Q: What does HSE06 give for SrCuMg(PO4)2 (space group P-1, No. 2)?
A: The calculated minimum vertical gap between the valence and conduction bands is 4.39 eV.

Task: estimate the HSE06 result for YSc(AsO4)2 (space group I-4m2, No. 119).
Answer: calculated minimum vertical gap between the valence and conduction bands 5.94 eV and calculated band-gap energy (incl. SOC) 5.94 eV

Q: What does HSE06 give for K3Cr(PO4)2 (space group C2/m, No. 12)?
A: The calculated minimum vertical gap between the valence and conduction bands is 5.02 eV.

Q: What does HSE06 give for Li4AsF (space group Cmc21, No. 36)?
A: The calculated minimum vertical gap between the valence and conduction bands is 2.79 eV and the calculated band-gap energy (incl. SOC) is 2.59 eV.

Task: estimate the r²SCAN result for GeIrSe (space group P21/c, No. 14).
Answer: calculated minimum vertical gap between the valence and conduction bands 1.25 eV and calculated band-gap energy (incl. SOC) 0.99 eV

Q: What does GW (G₀W₀@HSE06) give for CuPt-ordered InGaAs2 (space group R3m)?
A: The calculated minimum vertical gap between the valence and conduction bands is 0.70 eV, the VBM quasiparticle weight Z is 0.76, the renormalisation factor Z at the conduction-band minimum is 0.78, the calculated band-gap energy (incl. SOC) is 0.60 eV and the calculated direct band gap with SOC is 0.60 eV.
When Ga0.5In0.5As (alloy, F-43m) is measured, the band gap is 0.72 eV (polycrystal, 300 K, direct, n = 5e16 to 2.5e18 cm-3, photoconductivity) and the band gap is 0.81 eV.

Q: What does GW (G₀W₀@r2SCAN) give for PdSe2O5 (space group C2/c)?
A: The calculated minimum vertical gap between the valence and conduction bands is 2.97 eV, the VBM quasiparticle weight Z is 0.73, the renormalisation factor Z at the conduction-band minimum is 0.75, the calculated band-gap energy (incl. SOC) is 2.95 eV and the calculated direct band gap with SOC is 2.95 eV.

Q: What does HSE06 give for Na3PrNd2Te6 (space group C2/m, No. 12) (remark: 4f levels left out)?
A: The calculated minimum vertical gap between the valence and conduction bands is 2.26 eV, the calculated band-gap energy (incl. SOC) is 1.42 eV and the calculated direct band gap with SOC is 2.13 eV.

Task: estimate the r2SCAN+U result for NiFe5(PO4)6 (space group P1, No. 1).
Answer: calculated minimum vertical gap between the valence and conduction bands 0.28 eV

Q: What does HSE06 give for Li4AlNbO6 (space group C2, No. 5)?
A: The calculated minimum vertical gap between the valence and conduction bands is 5.43 eV and the calculated band-gap energy (incl. SOC) is 5.35 eV.

Q: What does HSE06 give for CsScCl2F2 (space group P4/mmm, No. 123)?
A: The calculated minimum vertical gap between the valence and conduction bands is 6.18 eV and the calculated band-gap energy (incl. SOC) is 6.12 eV.

Task: estimate the HSE06 result for HfV(PO4)3 (space group R3c).
Answer: calculated minimum vertical gap between the valence and conduction bands 2.63 eV, calculated band-gap energy (incl. SOC) 2.62 eV and calculated direct band gap with SOC 2.63 eV

Task: estimate the HSE06 result for Li2MgSnBr6 (space group R3).
Answer: calculated minimum vertical gap between the valence and conduction bands 4.00 eV, calculated band-gap energy (incl. SOC) 3.87 eV and calculated direct band gap with SOC 3.94 eV

Task: estimate the HSE06 result for Cs2KMoF6 (space group Fm-3m, No. 225).
Answer: calculated minimum vertical gap between the valence and conduction bands 4.50 eV

Task: estimate the HSE06 result for K2Ca2SbP (space group P4mm, No. 99).
Answer: calculated minimum vertical gap between the valence and conduction bands 2.24 eV, calculated band-gap energy (incl. SOC) 2.08 eV and calculated direct band gap with SOC 2.08 eV

Q: What does HSE06 give for KTl2UCl6 (space group C2/m)?
A: The calculated minimum vertical gap between the valence and conduction bands is 2.06 eV.

Task: estimate the HSE06 result for Na3Pa2NbN6 (space group C2/m, No. 12).
Answer: calculated minimum vertical gap between the valence and conduction bands 2.47 eV, calculated band-gap energy (incl. SOC) 2.09 eV and calculated direct band gap with SOC 2.38 eV

Task: estimate the HSE06 result for C12H24Ba2Cl2N4NiO18 (space group P-1, No. 2).
Answer: calculated minimum vertical gap between the valence and conduction bands 3.83 eV

Task: estimate the HSE06 result for HgMn(SCN)4 (space group I-4, No. 82).
Answer: calculated minimum vertical gap between the valence and conduction bands 3.66 eV and calculated band-gap energy (incl. SOC) 3.46 eV

Q: What does HSE06 give for Sr2FeSbO6 (space group P-1, No. 2)?
A: The calculated minimum vertical gap between the valence and conduction bands is 3.56 eV and the calculated band-gap energy (incl. SOC) is 3.48 eV.

Q: What does HSE06 give for RaPoI (space group Immm, No. 71)?
A: The calculated minimum vertical gap between the valence and conduction bands is 1.33 eV, the calculated band-gap energy (incl. SOC) is 0.51 eV and the calculated direct band gap with SOC is 0.94 eV.

Task: estimate the HSE06 result for Tb2Ru2O7 (space group Fd-3m, No. 227) (remark: 4f levels left out).
Answer: calculated minimum vertical gap between the valence and conduction bands 1.78 eV

Q: What does HSE06 give for NiS3O9 (space group Cc, No. 9)?
A: The calculated minimum vertical gap between the valence and conduction bands is 3.66 eV.

Task: estimate the HSE06 result for Zn4As2Se (space group Cmcm).
Answer: calculated minimum vertical gap between the valence and conduction bands 1.15 eV and calculated band-gap energy (incl. SOC) 1.09 eV

Q: What does HSE06 give for Cs3KSe4 (space group Immm, No. 71)?
A: The calculated minimum vertical gap between the valence and conduction bands is 1.90 eV and the calculated band-gap energy (incl. SOC) is 1.70 eV.

Task: estimate the HSE06 result for C14H8N2S2 (space group P21/c, No. 14).
Answer: calculated minimum vertical gap between the valence and conduction bands 2.87 eV and calculated band-gap energy (incl. SOC) 2.87 eV

Task: estimate the HSE06 result for (ClF)(Cl2)2 (space group Cm, No. 8).
Answer: calculated minimum vertical gap between the valence and conduction bands 4.05 eV and calculated band-gap energy (incl. SOC) 3.89 eV

Task: estimate the r²SCAN result for Li2ZrSe3 (space group C2/m, No. 12).
Answer: calculated minimum vertical gap between the valence and conduction bands 1.42 eV

Task: estimate the HSE06 result for CaDyCuTe3 (space group P21/m, No. 11) (remark: 4f levels left out).
Answer: calculated minimum vertical gap between the valence and conduction bands 1.05 eV, calculated band-gap energy (incl. SOC) 0.93 eV and calculated direct band gap with SOC 0.95 eV

Q: What does r²SCAN give for AgCdRhF6 (space group P42nm, No. 102)?
A: The calculated minimum vertical gap between the valence and conduction bands is 1.80 eV.

Task: estimate the HSE06 result for RbNa(SH)2 (space group I4/m, No. 87).
Answer: calculated minimum vertical gap between the valence and conduction bands 4.52 eV and calculated band-gap energy (incl. SOC) 4.44 eV

Q: What does HSE06 give for Li6BiSb (space group R-3m, No. 166)?
A: The calculated minimum vertical gap between the valence and conduction bands is 1.69 eV, the calculated band-gap energy (incl. SOC) is 0.41 eV and the calculated direct band gap with SOC is 1.30 eV.